- Ag(100) surface carrying 12.0 adsorbed fluorine atoms per nm², with no termination before adsorption, removal of one surface atom as Ag(g), 1.33 nm² surface cell: rev-vdW-DF2//r2SCAN+rVV10 (remark: not checked against measurements; a rebuilt layer, which a real surface needn't reach; an upper bound) minimum removal energy over the sites sampled, any ligands coming from the surface 3.25 eV
- H-passivated Ge(110) slab, one H per top Ge atom, with 1.5 HCl per square nanometre adsorbed on it, removal of one surface atom as GeCl2(g), 1.36 nm² surface cell: HSE06//r2SCAN+rVV10 (remark: not checked against measurements; a rebuilt layer, which a real surface needn't reach; an upper bound) minimum removal energy over the sites sampled, any ligands coming from the surface 3.15 eV
- Cl/GaAs(110) with 13.3 Cl atoms nm⁻² adsorbed on the originally clean surface, removal of one surface atom as GaCl2(g), 1.35 nm² surface cell: RPBE//r2SCAN+rVV10 (remark: not checked against measurements; a rebuilt layer, which a real surface needn't reach; an upper bound) minimum removal energy over the sites sampled, any ligands coming from the surface 1.84 eV
- H-terminated 4H-SiC(0001̄) (one H per top C atom) after adsorption of 6.1 H per nm², removal of one surface atom as SiH4(g), 0.98 nm² surface cell: rev-vdW-DF2//r2SCAN+rVV10 (remark: not checked against measurements; a rebuilt layer, which a real surface needn't reach; an upper bound; on the hexagonally stacked one of this polytype's two terraces) minimum removal energy over the sites sampled, any ligands coming from the surface 4.04 eV
- diamond(100)-(2×1), with one H on each dimer atom, after replacing 4.0 H per nm² by F, removal of one surface atom as CF(g), 1.01 nm² surface cell: rev-vdW-DF2//r2SCAN+rVV10 (remark: not checked against measurements; an upper bound) minimum removal energy over the sites sampled, any ligands coming from the surface 9.16 eV